Simulation summary

We ran transition-state theory on r2SCAN+rVV10 on one HCl molecule in fluorosilicate glass (SiOF) with 7% F (modelled as Si36F8O68) (at one cell's bottleneck, in a ring of 11 Si and 11 O atoms, centred 1.74 Å from the nearest atom of the undisturbed glass, closest contact H to O 1.82 Å) (remark: not checked against measurements; the glass is a bond-switching model; may hold only below about 10^5 Pa; uncertain by an order of magnitude or more; a real film may be far more permeable) and found that its log10 P at 25 °C for that cell (dilute-gas permeability P in mol/(m·s·Pa)) is -33.3.

When an O atom (bonded to 3 In and 1 Zn; 3.32 Å from the defect) at an O vacancy (charge +2; the missing O was bonded to 3 In and 1 Ga; nearest metals In at 2.2 Å, In at 2.3 Å, In at 2.4 Å, Ga at 2.4 Å and In at 3.1 Å) in amorphous In-Ga-Zn oxide (In:Ga:Zn = 4:1:1) is calculated with r2SCAN meta-GGA (remark: not checked against measurements; a learned potential made the glass; without the cell's charged background, about 0.2 eV higher per unit of positive charge; with the core hole its sign may differ), the ΔEB(O 1s, initial state) with respect to the pristine-film O average is 0.06 eV and the initial-state O 1s core-level shift (CLS) from the same atom's binding energy in the pristine structure is 0.34 eV.

We ran r2SCAN meta-GGA on an O atom (bonded to 1 In, 2 Ga and 1 Zn at 1.93 to 2.21 Å) in amorphous mixed oxide of indium, gallium and zinc in the atomic proportions 1:3:2 (defect-free, melt-quenched sample 3) (remark: such values missed their lab check; a learned potential made the glass; the sign means little, as η is near 1) and found that its ¹⁷O C_Q is -2.70 MHz and its quadrupolar asymmetry parameter ηQ is 0.95.

We ran r2SCAN meta-GGA on polar orthorhombic Hf0.5Zr0.5O2 (space group Pca2₁) ((011) layer strained biaxially by +1%, random alloy modelled by a single Hf16Zr16O64 SQS, no domain walls, long axis as 1 and polarization direction as 3, fluorite taken as the nonpolar reference) (remark: not checked against measurements) and found that its elastic stiffness constant C11 is 320 GPa, its elastic stiffness constant C22 is 385 GPa, its elastic stiffness constant C33 is 383 GPa, its elastic stiffness constant C23 is 121 GPa, its elastic stiffness constant C13 is 85 GPa and its elastic stiffness constant C12 is 118 GPa.

When AlN (wurtzite), Li content 4.17% and Si content 8.33% of cation sites (unstressed single-domain crystal, disorder represented by a single Al42Si4Li2N48 quasirandom cell) is calculated with DFT-LDA (remark: the same calculation in r2SCAN+rVV10 missed its lab check), the d33 is 6.0 pm/V, the d31 is -2.5 pm/V, the d15 is -3.1 pm/V and the effective piezoelectric coefficient d33,f of a clamped film along c is 4.52 pm/V.

When TiI4 on Si-terminated C54 TiSi2(111) with 10.3 preadsorbed Cl atoms per nm² (surface cell area 1.36 nm²) is calculated with rev-vdW-DF2 (remark: this method missed its lab check on clean surfaces; the surface itself rearranges; the layer rearranges into a lower form than its reference; it may split as it lands; the layer has a lower arrangement that the search missed; may include a further rebuilding of the surface), the adsorption energy ΔE_ads (exothermic negative) is -0.58 eV.

When an isolated Mo adatom on Cu(110) under 1.5% biaxial compressive strain is calculated with r2SCAN+rVV10 (remark: not checked against measurements; the adatom is metastable, as it's lower once it enters or rearranges the surface; functionals disagree on its spin), the minimum activation energy for surface diffusion by hopping is 0.141 eV, the second-lowest directional hopping barrier for surface diffusion is 1.231 eV and the Ea for exchange with a surface atom is 0.184 eV.

We ran DFT-LDA on rutile TiO2 codoped with 2 Al_Ti and 2 F_O per 8 f.u. (stress-free Cm structure, most stable atomic arrangement found, ideal rutile cell setting (a ≤ b)) (remark: not checked against measurements; undoped rutile TiO2 comes out much too soft; includes local shifts around the defects) and found that its mean Ti polar displacement along the a axis is 0.010 Å, its average b-axis polar displacement of titanium atoms is 0.010 Å, its average Ti polar off-centering along c is 0.040 Å and its polarization estimated from nominal ionic charges is 5.7 μC/cm².

When a surface O atom (bonded to 2 Si, and to Mo of the adsorbate; 0.8 Å below the adsorbate-free surface's top heavy atom; one of 2 alike) beside reacted Mo(NMe2)4 (split into C6H18MoN3 (on O) and C2H6N (on Si)) on surface of dried amorphous SiO2, with exposed Si atoms under strain and 1.4 free OH per square nanometre (θ = 0.69 nm⁻²) is calculated with r2SCAN ΔSCF on r2SCAN+rVV10 geometries (remark: its lab check passed, but had no case like this; one small patch, and a learned potential made the glass; the surface is metastable, as it has a lower form; other products may be lower), the O 1s BE shift from the substrate line (initial-state part only) is 0.35 eV.

When a Ga atom (bonded to 5 O; 3.93 Å from the defect) at an O vacancy (charge +2; the missing O was bonded to 1 Ga and 3 Zn; nearest metals Zn at 2.1 Å, Zn at 2.6 Å, Zn at 2.7 Å, Ga at 2.9 Å and In at 3.5 Å) in InGaZnO4 (amorphous) is calculated with r2SCAN meta-GGA (remark: such values missed their lab check; a learned potential made the glass), the nuclear quadrupole coupling constant C_Q of ⁷¹Ga is -13.7 MHz and the quadrupolar asymmetry parameter ηQ is 0.24.

We ran rev-vdW-DF2//r2SCAN+rVV10 on MoO2Cl2 adsorbed on a full inhibitor layer of pyridine (bound by pyridine → C5H4N* + ½ H2; 4.7 per nm²), less one molecule per cell, on bare W(110) surface (1.48 nm² supercell) (remark: not checked against measurements; it binds more strongly between the inhibitors; the adsorbed precursor has a lower state, perhaps behind a barrier; the inhibitors move aside, over an unknown barrier) and found that its adsorption energy of the intact molecule, negative when bound is -2.27 eV.

When a Zn atom (neighbours O at 1.94, 1.94, 2.00 and 2.09 Å; nearest metal Zn at 2.79 Å) in amorphous mixed oxide of indium, gallium and zinc in the atomic proportions 1:3:6 (defect-free, melt-quenched sample 3) is calculated with r2SCAN ΔSCF (remark: not checked against measurements; a learned potential made the glass), the Zn 2p binding energy relative to the average for zinc in the defect-free film is 0.00 eV.

We ran r2SCAN on HSE06 geometries on a Hf interstitial (Hf_i) in monoclinic hafnium oxide in P2_1/c (charge +1, spin 1/2, about C1 symmetry, nucleus: Hf with 7 O at 2.11 to 2.47 Å and 2 Hf at 2.56 to 2.72 Å, part of the defect and with the most spin) and found that its net spin within the atom's Voronoi cell is 0.349 electrons.

We ran PBEsol ΔSCF on r2SCAN+rVV10 geometries on a surface Pt atom (bonded to 9 Pt, and to Ru of the adsorbate; level with the adsorbate-free surface's top heavy atom) beside the adsorbed product of the step Ru(dmbd)(CO)3 → Ru(dmbd)(CO)2* + CO* (dmbd = 2,3-dimethylbutadiene) on bare Pt(111) (coverage 0.94 per nm²) (remark: its lab check passed, but had no case like this; the program warned about the relaxation's electronic state; the product may have lower forms) and found that its binding energy Eb of the platinum 4f7/2 level with respect to the Fermi energy after calibration to one experimental line is 71.10 eV and its EB(Pt 4f7/2) − EB(substrate Pt 4f7/2) is 0.04 eV.

We ran r2SCAN + Boltzmann transport with a constant mean free path on LiPdGa2 in Fm-3m (cell and coordinates from the r²SCAN meta-GGA) (remark: not checked against measurements) and found that its orbital contribution to the transverse MR ratio (3-axis avg., B·λ = 100 T·nm) is 0.78 %, its orbital contribution to the transverse MR ratio (3-axis avg., B·λ = 1000 T·nm) is 20 %, its ordinary (orbital) longitudinal magnetoresistance averaged over three axes at a field–mean-free-path product of 100 T nm is 0.64 % and its ordinary (orbital) longitudinal magnetoresistance averaged over three axes at a field–mean-free-path product of 1000 T nm is 18 %.

When the reaction SiH4* → SiH3* + H* on Ni/Si-terminated NiSi(111) precovered with 1.9 (Cp) per nm² (surface cell area 1.54 nm²) is calculated with r2SCAN+rVV10//rev-vdW-DF2 (remark: the same calculation in rev-vdW-DF2 missed its lab check on clean surfaces' barriers; the surface itself rearranges; the top lies below the separated reactants or products), the energy barrier for the surface reaction from the adsorbed initial state is -0.24 eV, the Ea,rev (from separately adsorbed products) is 1.20 eV and the TS energy vs. gas-phase reactant is -0.48 eV.

When Hf(NO3)4 adsorbed on amorphous Al2O3 with 7.2 OH per nm² (1.11 nm² cell) is calculated with transition-state theory on r2SCAN+rVV10 (remark: not checked against measurements; includes a surface proton's move; one patch of a glass that a learned potential made; the slab has a lower form), the Arrhenius E_des for intact molecular desorption at 250 °C is 2.22 eV, the log10(A_des / s⁻¹) for molecular desorption at 250 °C is 19.9, the log10 of the rate constant for non-dissociative desorption in s⁻¹ at 150 °C is -6.5, the log10 of the rate constant for non-dissociative desorption in s⁻¹ at 250 °C is -1.5, the log10 of the rate constant for non-dissociative desorption in s⁻¹ at 350 °C is 2.0 and the log10 of the rate constant for non-dissociative desorption in s⁻¹ at 450 °C is 4.4.

We ran r2SCAN on HSE06 geometries on an As substitutional on Al (AsAl) in wurtzite aluminum nitride in P6_3mc (charge -1, spin 1/2, about Cs symmetry, nucleus: Al with 4 N at 1.82 to 1.91 Å, 3.43 Å from the atom with the most spin) (remark: this charge is never the stable one; the isotropic part lacks core polarization) and found that its isotropic component of the aluminum-27 hyperfine interaction is -6.36 MHz and its axial part b of the aluminum-27 hyperfine interaction (A∥ = A_iso + 2b) is 1.13 MHz.

We ran RPBE ΔSCF on r2SCAN+rVV10 geometries on a surface Ir atom (bonded to 9 Ir, and to Cl of the adsorbate; level with the adsorbate-free surface's top heavy atom; one of 3 alike) beside reacted SiHCl3 (split into Cl2Si (on Ir), H (on Ir) and Cl (on Ir)) on pristine Ir(111) (θ = 0.98 nm⁻²) (remark: its lab check passed, but had no case like this; other products may be lower) and found that its binding energy Eb of the iridium 4f7/2 level with respect to the Fermi energy after calibration to one experimental line is 60.46 eV and its EB(Ir 4f7/2) − EB(substrate Ir 4f7/2) is -0.34 eV.

When the breakup of the free negative ion SiHCl2I⁻ into SiCl2I⁻ and H fragments is calculated with ωB97M-V//ωB97X-D3(BJ) (remark: not checked against measurements), the dissociation energy D_0 is 1.55 eV.

When the reaction Ca-O + H2O → Ca-OH + H-O of one molecule with one Ca-O bond in amorphous phase of CaMgSi2O6 (lowest obtained in a survey of bonds of the same type) is calculated with r2SCAN+rVV10 (remark: this method missed its lab check on reaction energies; a learned potential made the glass; the search is unsure in glasses with a metal), the product-state energy with the free molecule plus empty glass as the zero of energy (negative = more stable) is -1.24 eV.

We ran rev-vdW-DF2 on SiHCl3 adsorbed on the Rh(211) surface (remark: some starts fell apart, so it may be short-lived) and found that its change in zero-point energy upon adsorption is -0.01 eV, its net QTAIM charge on the adsorbate is 0.02 e, its ΔΦ (after minus before adsorption) at one adsorbate per 1.07 nm² is -0.46 eV and its upper end of the adsorbate's harmonic vibrational spectrum is 2026 1/cm.

We ran r2SCAN on HSE06 geometries on a vacant O site (VO) in quartz-type germanium dioxide (charge +1, spin 1/2, about C1 symmetry, nucleus: Ge with 4 O at 1.74 to 1.75 Å, 3.18 Å from the atom with the most spin) (remark: this charge is never the stable one) and found that its ⁷³Ge NQCC (eQV_zz/h) is 7.89 MHz and its net spin within the atom's Voronoi cell is 0.014 electrons.

We ran r2SCAN meta-GGA on an In atom (neighbours O at 2.07, 2.07, 2.15, 2.15 and 2.29 Å; nearest metal In at 3.24 Å; 2.43 Å from the defect) at an O vacancy (charge +2; the missing O was bonded to 3 In; nearest metals In at 2.4 Å, In at 2.6 Å, In at 2.8 Å, In at 3.8 Å and In at 3.9 Å) in In2O3 (amorphous) (remark: not checked against measurements; a learned potential made the glass; without the cell's charged background, about 0.2 eV higher per unit of positive charge; with the core hole its sign may differ) and found that its ΔEB(In 1s, initial state) with respect to the pristine-film In average is 0.31 eV and its initial-state In 1s core-level shift (CLS) from the same atom's binding energy in the pristine structure is 0.60 eV.